Simulation summary

S₂O₃F₄ in P1 by r²SCAN+D4 → mass density 2.35 g/cm3
CsMn2AsPo in C2/m by r²SCAN+rVV10 → mass density 5.91 g/cm3, signed distance to the hull of all other phases (positive above) -3 meV/atom, E_coh 3.32 eV per atom
PtTi₂Sc₂B₅ in Cmcm by r²SCAN → mass density 6.37 g/cm3, signed distance to the hull of all other phases (positive above) 72 meV/atom, E_coh 6.43 eV per atom, DOS at the Fermi level 0.22 per eV per atom
YAg2BiSe4 in P3m1 by r²SCAN+rVV10 → mass density 6.47 g/cm3, signed distance to the hull of all other phases (positive above) 35 meV/atom, E_coh 3.85 eV per atom
CdY₂S₄ thiospinel by r²SCAN → mass density 3.90 g/cm3, signed distance to the hull of all other phases (positive above) -2 meV/atom, E_coh 4.97 eV per atom [experiment: density = 3.94 g/cm³ (spinel, calculated from X-ray cell)]
Hf₃GeO₇ in R3m by GGA-PBE → mass density 9.25 g/cm3, signed distance to the hull of all other phases (positive above) 140 meV/atom, E_coh 6.99 eV per atom
ScNiO₂ in R-3m by r²SCAN+U → mass density 4.40 g/cm3, signed distance to the hull of all other phases (positive above) 298 meV/atom
Co₈Ti₆Ge₃Si₃ in P3m1 by r²SCAN → mass density 6.66 g/cm3, signed distance to the hull of all other phases (positive above) 48 meV/atom, E_coh 5.18 eV per atom